DFT results

When monoclinic CaAuZn2 (P21/m) is calculated with AM05, the density of electronic states g(E) within roughly 0.4 eV on either side of the Fermi level is 0.479 states/eV per atom.
We ran DFT (r2SCAN) on a neutral palladium antisite on the tellurium site (4-fold site) in rhombohedral Pd3Te8 (R-3) (periodic cell with 33 atoms) and found that its density of electronic states g(E) within roughly 0.4 eV on either side of the Fermi level is 0.530 states/eV per atom.
When a neutral Al vacancy (site 2 of 2) in TiRu4Al3 (I4/mmm) (32-atom cell) is calculated with DFT-PBEsol, the density of electronic states g(E) within roughly 0.4 eV on either side of the Fermi level is 0.772 states/eV per atom.
We ran DFT (r2SCAN) on a neutral calcium vacancy (site 3 of 3) in tetragonal Ca5In (P4/mmm) (periodic cell with 24 atoms) and found that its density of electronic states g(E) within roughly 0.4 eV on either side of the Fermi level is 0.913 states/eV per atom.
When Bi substituting for Ge in TiMoSiGe (Pmm2) (1 in 8) is calculated with DFT (r2SCAN), the density of electronic states g(E) within roughly 0.4 eV on either side of the Fermi level is 0.607 states/eV per atom.
When an arsenic substitutional on tellurium (site 2 of 3) in triclinic Zr2Ti2Se5Te3 (P1) (1 of 9 replaced) is calculated with optB88-vdW, the density of electronic states g(E) within roughly 0.4 eV on either side of the Fermi level is 0.332 states/eV per atom.
We ran BEEF-vdW on a phosphorus substitutional on nitrogen (4-fold site) in monoclinic Ba5TaN4F2 (Cm) (1 of 12 replaced) and found that its density of electronic states g(E) within roughly 0.4 eV on either side of the Fermi level is 0.248 states/eV per atom.
We ran r2SCAN+SOC on a neutral strontium vacancy in hexagonal SrPd3Au2 (P6/mmm) (periodic cell with 36 atoms) and found that its density of electronic states g(E) within roughly 0.4 eV on either side of the Fermi level is 0.625 states/eV per atom.
When a neutral germanium vacancy in hexagonal La2Ni2GeSi (P-6m2) (periodic cell with 24 atoms) is calculated with DFT (r2SCAN), the density of electronic states g(E) within roughly 0.4 eV on either side of the Fermi level is 0.855 states/eV per atom.
We ran DFT-PBEsol on a tantalum substitutional on calcium in rhombohedral CaYS2 (R-3m) (1 of 7 replaced) and found that its density of electronic states g(E) within roughly 0.4 eV on either side of the Fermi level is 0.312 states/eV per atom.
We ran optPBE-vdW on A15 Ta3Sn and found that its density of electronic states g(E) within roughly 0.4 eV on either side of the Fermi level is 1.003 states/eV per atom.
We ran DFT (r2SCAN) on a neutral iron vacancy in orthorhombic FePd2Ni5 (Pbam) (periodic cell with 32 atoms) and found that its density of electronic states g(E) within roughly 0.4 eV on either side of the Fermi level is 0.934 states/eV per atom, its spin polarization P close to the Fermi level is -69.68 % and its largest atomic spin magnetic moment is 3.323 Bohr magnetons.
When a neutral nickel vacancy in hexagonal TiNiC (P-62m) (periodic cell with 27 atoms) is calculated with DFT (r2SCAN) (remark: doubtful: the average over energy may be far from the value at the Fermi level itself, and can even change the other way), the density of electronic states g(E) within roughly 0.4 eV on either side of the Fermi level is 0.453 states/eV per atom.
We ran rMS-RPBEl on a nickel substitutional on rhodium in cubic TaMn4Rh (F-43m) (1 of 4 replaced) (remark: doubtful: the average over energy may be far from the value at the Fermi level itself, and can even change the other way) and found that its density of electronic states g(E) within roughly 0.4 eV on either side of the Fermi level is 1.224 states/eV per atom.
When La3YPtCu3 (Pmm2) is calculated with DFT-PBEsol, the density of electronic states g(E) within roughly 0.4 eV on either side of the Fermi level is 0.888 states/eV per atom, the Hill-averaged shear modulus GH is 16.56 GPa, the E_Hill is 45.56 GPa, the highest Γ-point phonon frequency of the simulation cell is 156.2 cm^-1, the excess enthalpy over a mechanical mixture of Pmm2 Y4PtCu3 and Pmm2 La4PtCu3 is 5.023 meV atom⁻¹ and the Poisson's ratio (Hill) is 0.375.
When a platinum substitutional on copper in trigonal CoNiCuAl2 (P3m1) (1 of 6 replaced) is calculated with DFT-PBEsol, the density of electronic states g(E) within roughly 0.4 eV on either side of the Fermi level is 0.632 states/eV per atom.